Computed values

## MnBr2 (P-3m1)
r2SCAN+rVV10 results
magnetic moment: 0.00 μB per atom

## schafarzikite-type NiSb2O4
DFT (r2SCAN) results
largest atomic moment: 1.65 μB
magnetisation: 0.00 T
lead of parallel spins over the best other order: -11 meV per magnetic atom

## NaAuO2 (C2/m)
DFT (r2SCAN) results
density: 7.84 g/cm³
energy above competing phases: 9 meV/atom
cohesive energy: 3.44 eV/atom

## TaCo3Si2 (P6/mmm)
DFT (r2SCAN) results
formation energy: -0.33 eV per atom

## RbPSe3 (P3121)
HSEsol results
calculated band gap: 2.20 eV

## Li4SeS2 (Cm)
DFT (r2SCAN) results
volume: 18.1 Å³ per atom

## Ca2ThO4 (Cmcm)
hybrid DFT (HSE06) results
calculated band gap: 4.73 eV

## Cs4CoO2Te (I41/amd)
DFT (r2SCAN) results
largest atomic moment: 2.20 μB
magnetisation: 0.00 T
lead of parallel spins over the best other order: 0.0 meV per magnetic atom

## CsCrF3 (P3121)
DFT (r2SCAN) results
density: 4.86 g/cm³
energy above competing phases: 83 meV/atom
cohesive energy: 4.22 eV/atom

## YAu8In (Pm)
DFT-PBE results
bulk modulus: 112 GPa

## V2B3 (Cmcm)
DFT (r2SCAN) results
bulk modulus: 294 GPa

## Ac2Pt3Si (R-3m)
DFT (r2SCAN) results
density: 14.14 g/cm³
cohesive energy: 5.73 eV/atom
states at Fermi level: 0.492 per eV per atom

## CeOs3B2 (P6/mmm)
DFT (r2SCAN) results
shear modulus: 133 GPa
Young's modulus: 343 GPa

## Tl4(CO3)ICl (Pmm2)
r2SCAN+rVV10 results
magnetic moment: 0.00 μB per atom

## AgPdO2 (P2/m)
r2SCAN+rVV10 results
volume: 13.0 Å³ per atom

## FeF2 (C2/m)
r2SCAN+U results
density: 4.27 g/cm³
energy above competing phases: 48 meV/atom
measured: FeF2 (rutile, P42/mnm): density = 4.28 g/cm³

## CuRu2O6 (P42/mnm)
DFT (r2SCAN) results
magnetic moment: 0.00 μB per atom

## Re4CoOsIr2 (Amm2)
DFT (r2SCAN) results
largest atomic moment: 0.86 μB
magnetisation: 0.00 T
size of the spin polarisation at Fermi level: 0.0 %
lead of parallel spins over the best other order: -13 meV per magnetic atom

## GdFeO3-type YTiO3
HSE06+D3 results
calculated least direct gap: 2.13 eV
density: 5.48 g/cm³
measured: band gap = 1.0 eV (orthorhombic perovskite, Mott gap)

## RbCa(NH2)3 (C2/c)
AFQMC on cohesion (against r2SCAN) results
correction by AFQMC to the cohesive energy: 0.00 eV per atom

## Tl3(SeO4)F (P-43m)
hybrid DFT (HSE06) results
volume: 21.3 Å³ per atom

## CaNiTeO6 (P312)
r2SCAN+U results
density: 4.89 g/cm³
energy above competing phases: 8 meV/atom

## NaCu6Se2 (P4/mmm)
r2SCAN+rVV10 results
volume: 15.5 Å³ per atom

## CsCr2S2 (I4/mmm)
DFT-PBE results
magnetic moment: 0.00 μB per atom

## ordered Na0.5Li0.5CoN (P-4m2)
DFT (r2SCAN) results
largest atomic moment: 1.72 μB
magnetisation: 0.00 T
size of the spin polarisation at Fermi level: 0.0 %
lead of parallel spins over the best other order: -228 meV per magnetic atom

## RbTaO3 (Pm-3m)
hybrid DFT (HSE06) results
calculated band gap: 3.48 eV

## cubic perovskite CaMnO3
r2SCAN linear response results
magnon bandwidth by linear response: 55 meV
Curie-Weiss temperature by linear response: -535 K
magnon speed by linear response: 16.4 km/s

## NiPb6 (I4/mmm), nonmagnetic calculation
DFT (r2SCAN) results
density: 10.72 g/cm³
cohesive energy: 3.02 eV/atom
states at Fermi level: 0.54 per eV per atom

## Ag2TeI6 (C2)
DFT (r2SCAN) results
magnetic moment: 0.00 μB per atom

## Ca2GeSiN4 (Pc)
DFT (r2SCAN) results
volume: 13.0 Å³ per atom

## double perovskite NaLa2TaO6
DFT-PBE results
formation energy: -3.07 eV per atom

## Sr3V2Re2O12 (P4mm)
r2SCAN+U results
formation energy: -2.56 eV per atom